Fr₄Mg₂Se₃O (Cm, monoclinic) | PET-MAD-S 1.6 (machine-learned potential) | minimum optical phonon frequency ω_min at the Γ point (imaginary modes negative): 11.43 cm-1
TiNi₂In (P4/mmm, tetragonal) | hybrid DFT (HSE06) | minimum optical phonon frequency ω_min at the Γ point (imaginary modes negative): 106.2 cm-1
MoFeB₂ (Pnma, orthorhombic) | SevenNet-l3i5 (machine-learned potential) | minimum optical phonon frequency ω_min at the Γ point (imaginary modes negative): 78.28 cm-1
TaW₂Al (Fm3̄m, cubic) | BEEF-vdW | minimum optical phonon frequency ω_min at the Γ point (imaginary modes negative): 107.6 cm-1
CuAlBr₄ (I4̄, tetragonal) | DFT (PBEsol) | minimum optical phonon frequency ω_min at the Γ point (imaginary modes negative): 42.64 cm-1 | mean clamped-ion dielectric constant: 3.679 | long-wavelength index of refraction (isotropic average): 1.918 | birefringence (n_e − n_o): 0.052
Pt3Cu4 (R3m) | PET-OMAD-S (machine-learned potential) | minimum optical phonon frequency ω_min at the Γ point (imaginary modes negative): 35.26 cm-1
LaLuAl2O6 (P4/mmm) | SevenNet-l3i5 (machine-learned potential) | minimum optical phonon frequency ω_min at the Γ point (imaginary modes negative): -198.8 cm-1
C₆H₁₅N₃O₇ (P2₁, monoclinic), at 1.5 GPa | rVV10 | minimum optical phonon frequency ω_min at the Γ point (imaginary modes negative): 38.31 cm-1